First-principles data

When Co9 Fe1 In2 N3 (P3̄m1) is calculated with MS-B86bl, the net spin moment is 0.96 μB/atom. We ran DFT-PBEsol on TiTaO4 (P2/c) and found that its net spin moment is 0.16 μB/atom. We ran rev-vdW-DF2 on Mo2 Se4 Te2 V1 (P3m1) and found that its net spin moment is 0.10 μB/atom. When Cu1 F4 Na2 (P2₁/c) (-1.2% biaxial strain in the (010) plane) is calculated with DFT-PBEsol, the net spin moment is 0.14 μB/atom.